crystal	case	method	remark	result
polar orthorhombic (Pca21) ZrO2 with Y on 6.25% of the cation sites and Nb on 6.25% of the cation sites	(001) thin film under +2% biaxial strain, one quasirandom Zr28Y2Nb2O64 supercell	PBEsol	not checked against measurements	tr(ε^S)/3 (static, relative) 30.3; through-thickness static dielectric constant at fixed strain 31.3; mean high-frequency relative permittivity 5.54; εa at fixed strain (static, long axis) 24.3; strain-clamped static dielectric constant εbb 35.4; static dielectric constant along the polar c axis at fixed strain 31.3
monoclinic (P21/c) HfO2 with Ti on 6.25% of the cation sites	clamped to the polar phase's (111) plane at +1% biaxial strain, in its own lowest orientation, one quasi-random Hf30Ti2O64 cell	LDA	not checked against measurements; the monoclinic phase is strongly distorted	tr(ε^S)/3 (static, relative) 28.4; strain-clamped static permittivity along the film normal, long axis at ~55° and twofold axis at ~55° to the normal, normal within its acute angle 21.5; mean high-frequency relative permittivity 5.08; lowest principal static κ at fixed strain 16.6; middle eigenvalue of the static dielectric tensor at fixed strain 24.8; largest principal static dielectric constant at fixed strain 43.8